Calculated properties

amorphous Al₂O₃ surface bearing 7.2 OH groups per nm², reaction Mo(CO)6 → Mo(CO)5* + CO at a full inhibitor layer of pivalic acid (bound by tBuCOOH + OH* → C5H9O2* + H2O; 3.6 per nm²), cell footprint 1.11 nm²
functional: r2SCAN+rVV10
remark: not checked against measurements; from a constrained structure, not a true saddle; one patch of a glass that a learned potential made; the slab has a lower form
TS energy relative to separated reactants: 5.37 eV
reaction barrier from the adsorbed state: 5.74 eV

amorphous organosilicate dielectric (SiCOH) with a CH₂ bridge fraction of 0.25 (model composition Si₃₂C₁₆O₄₈H₃₂), reaction Si-O + HF → Si-F + H-O of one molecule with one Si-O bond, minimum from a search over such bonds
functional: r2SCAN on r2SCAN+rVV10 geometries
remark: barely checked against measurements; the glass is a bond-switching model; probably about 0.2 eV too low, to judge by coupled cluster on molecules
energy of the transition state with respect to the separated reactants (free molecule and glass): 0.52 eV

β-Si₃N₄(0001) with surface group densities of 6.0 nm⁻² (OH) and 6.0 nm⁻² (NH), reaction O-H* + Ru(EtCp)2 → O-Ru(EtCp)* + EtCpH (Ru(EtCp)2 = bis(ethylcyclopentadienyl)ruthenium) at a full inhibitor layer of (dimethylamino)trimethylsilane (bound by SiMe3(NMe2) + H* → SiC3H9* + C2H7N; 2.0 per nm²), cell footprint 1.50 nm²
functional: optB88-vdW//r2SCAN+rVV10
remark: not checked against measurements; an unconfirmed saddle; the slab has a lower form
TS energy relative to separated reactants: 2.44 eV
reaction barrier from the adsorbed state: 3.29 eV
change in transition-state energy due to the inhibitor (inhibited − uninhibited, most favorable site on each): 1.92 eV

amorphous SiO2 with 4.1 OH per nm², reaction O-H* + RuO4 → O-RuO3(OH)* at a full inhibitor layer of acetic acid (bound by AcOH + OH* → C2H3O2* + H2O; 3.4 per nm²), 1.45 nm² cell
functional: HSE06-D3(BJ)//r2SCAN+rVV10
remark: not checked against measurements; one patch of a glass that a learned potential made; the slab has a lower form
TS energy relative to separated reactants: 1.49 eV
reaction barrier from the adsorbed state: 2.07 eV
change in transition-state energy due to the inhibitor (inhibited − uninhibited, most favorable site on each): 0.68 eV

bare Mo(110) surface, reaction MoO2Cl2 → MoOCl2* + O* at a full inhibitor layer of pyrrole (bound by pyrrole → C4H4N* + ½ H2; 4.6 per nm²), cell footprint 1.54 nm²
functional: optB88-vdW//r2SCAN+rVV10
remark: not checked against measurements; from a constrained structure, not a true saddle; the inhibitors move aside, over an unknown barrier; the top may be a constrained point on the way into the layer
TS energy relative to separated reactants: -0.42 eV
change in transition-state energy due to the inhibitor (inhibited − uninhibited, most favorable site on each): 4.21 eV

bare Cu(110) surface, reaction Hf(NMe2)4 → Hf(NMe2)3* + NMe2* (Hf(NMe2)4 = tetrakis(dimethylamido)hafnium) at a full inhibitor layer of butanethiol (bound by BuSH → C4H9S* + ½ H2; 5.6 per nm²), cell footprint 1.08 nm²
functional: r2SCAN+rVV10
remark: not checked against measurements; a surface atom is drawn up, over an unknown barrier; from a constrained structure, not a true saddle; the inhibitors move aside, over an unknown barrier
TS energy relative to separated reactants: 3.62 eV
reaction barrier from the adsorbed state: 4.17 eV

bare Ru(0001), reaction HfCp(NMe2)3 → Hf(C5H5)(NMe2)2* + NMe2* (HfCp(NMe2)3 = (cyclopentadienyl)tris(dimethylamido)hafnium) at a full inhibitor layer of bis(dimethylamino)dimethylsilane (bound by SiMe2(NMe2)2 → SiC6H17N2* + ½ H2; 1.9 per nm²), 1.57 nm² cell
functional: r2SCAN+rVV10
remark: not checked against measurements; an unconfirmed saddle; the inhibitors move aside, over an unknown barrier
TS energy relative to separated reactants: 2.14 eV
reaction barrier from the adsorbed state: 2.93 eV
change in transition-state energy due to the inhibitor (inhibited − uninhibited, most favorable site on each): 4.62 eV

bare W(110) surface, reaction Ru(EtCp)2 → C14H17Ru* + H* (by C-H scission; Ru(EtCp)2 = bis(ethylcyclopentadienyl)ruthenium) at a full inhibitor layer of trimethoxy(propyl)silane (bound by Si(nPr)(OMe)3 → SiC5H13O2* + CH2O* + ½ H2; 2.0 per nm²), cell footprint 1.48 nm²
functional: r2SCAN+rVV10
remark: not checked against measurements; the inhibitors move aside, over an unknown barrier
TS energy relative to separated reactants: 0.38 eV
reaction barrier from the adsorbed state: 1.41 eV
change in transition-state energy due to the inhibitor (inhibited − uninhibited, most favorable site on each): 4.40 eV
ΔE_rxn (separated reactants → adsorbed products): -0.76 eV

hydroxylated monoclinic ZrO₂(1̄11) with 4.5 bridging OH nm⁻², reaction O-H* + MoO2Cl2 → O-MoO2Cl* + HCl at a full inhibitor layer of acetylacetone (enol) (bound by Hacac + OH* → C5H7O2* + H2O; 3.0 per nm²), less one molecule per cell,, cell footprint 1.33 nm²
functional: r2SCAN+rVV10
remark: not checked against measurements; from a constrained structure, not a true saddle; the reference layer relaxed to a lower form
TS energy relative to separated reactants: -1.66 eV
change in transition-state energy due to the inhibitor (inhibited − uninhibited, most favorable site on each): 0.51 eV

amorphous HfO₂ surface bearing 6.7 OH groups per nm², reaction O-H* + HfCp2Cl2 → O-Hf(C5H5)2Cl* + HCl (HfCp2Cl2 = dichlorobis(cyclopentadienyl)hafnium) at a full inhibitor layer of acetylacetone (enol) (bound by Hacac + OH* → C5H7O2* + H2O; 3.3 per nm²), cell footprint 1.19 nm²
functional: ωB97M-V//r2SCAN+rVV10
remark: not checked against measurements; from a constrained structure, not a true saddle; one patch of a glass that a learned potential made
TS energy relative to separated reactants: 2.76 eV
reaction barrier from the adsorbed state: 3.58 eV
change in transition-state energy due to the inhibitor (inhibited − uninhibited, most favorable site on each): 3.38 eV

hydrogenated amorphous silicon nitride (SiN:H) with 20% H (modelled as Si44N62H26), reaction Si-N + NH3 → Si-NH2 + H-N of one molecule with one Si-N bond, at one 1.75 Å bond picked as typical, with the attacked Si bonded to 4 N, and the leaving N to 3 Si at angles of 116° and 125° to the bond
functional: PBE0-D3(BJ) on r2SCAN+rVV10 geometries
remark: barely checked against measurements; the glass is a bond-switching model; probably about 0.2 eV too low, to judge by coupled cluster on molecules; the attacked bond doesn't fully break
energy of the transition state with respect to the separated reactants (free molecule and glass): 2.75 eV
activation barrier ΔE‡ referenced to the molecule's most stable precursor state at the bond: 3.06 eV

phosphosilicate glass (PSG) with P:Si = 1:8 (Si₃₂P₄O₇₄ model), reaction P-O + HCl → P-Cl + H-O of one molecule with one P-O bond, local geometry of one site selected for a low transition state: P–O 1.6 Å, P–O–P 133°, 4 O nearest neighbours at the attacked P, 2 P at the leaving O
functional: PBE0-D3(BJ) on r2SCAN+rVV10 geometries
remark: barely checked against measurements; the glass is a bond-switching model; other bonds change too; probably about 0.2 eV too low, to judge by coupled cluster on molecules; the highest of 2 saddles; a higher saddle may lie on the way
energy of the transition state with respect to the separated reactants (free molecule and glass): 1.30 eV
activation barrier ΔE‡ referenced to the molecule's most stable precursor state at the bond: 1.55 eV